Calculated properties

Crystal  Case  Method  Remark  Result
amorphous oxide with a metal composition of In:Ga:Zn = 2:2:1  O atom (bonded to 2 In and 2 Ga; 3.46 Å from the defect) at interstitial H (charge -1; as a hydroxyl; nearest metals Zn at 2.2 Å, In at 2.5 Å, In at 2.6 Å, Ga at 2.7 Å and Zn at 2.7 Å)  DFT (r2SCAN)  such values missed their lab check; a learned potential made the glass; metals trap two of the electrons, and in HSE06 such forms are almost never as stable as charge +1; includes a lasting rearrangement of the glass  ¹⁷O NMR quadrupolar coupling parameter C_Q 3.07 MHz; η (EFG) 0.37
amorphous oxide with a metal composition of In:Ga:Zn = 3:2:1  O atom (bonded to 1 In, 1 Ga and 1 Zn; to 2 Ga and 1 Zn without the defect; 1.47 Å from the defect) at interstitial H (charge -1; as a hydroxyl; nearest metals Ga at 2.3 Å, Zn at 2.5 Å, Ga at 2.6 Å, In at 2.8 Å and In at 2.8 Å)  HSE06 on r2SCAN geometries  such values missed their lab check; a learned potential made the glass; metals trap two of the electrons, and in HSE06 such forms are almost never as stable as charge +1; includes a lasting rearrangement of the glass  ¹⁷O NMR quadrupolar coupling parameter C_Q -4.45 MHz
amorphous oxide with a metal composition of In:Ga:Zn = 1:3:6  O atom (bonded to 2 Ga and 1 Zn at 1.86 to 2.05 Å), defect-free, quenched sample 3  r2SCAN with semicore states  such values missed their lab check; a learned potential made the glass  ¹⁷O NMR quadrupolar coupling parameter C_Q -4.93 MHz
amorphous oxide with a metal composition of In:Ga:Zn = 2:1:2  O atom (of a hydroxyl; neighbours Zn at 1.94 Å (which has 4 O), Zn at 2.03 Å (4 O), In at 2.43 Å (6 O); H at 0.973 Å; 0.97 Å from the defect) at interstitial H (charge -1; as a hydroxyl; nearest metals Zn at 2.3 Å, In at 2.5 Å, Zn at 2.5 Å, In at 2.6 Å and Ga at 2.7 Å)  HSE06 on r2SCAN geometries  such values missed their lab check; a learned potential made the glass; it may ionize in a larger cell; metals trap two of the electrons, and in HSE06 such forms are almost never as stable as charge +1; includes a lasting rearrangement of the glass  ¹⁷O NMR quadrupolar coupling parameter C_Q -5.65 MHz; η (EFG) 0.33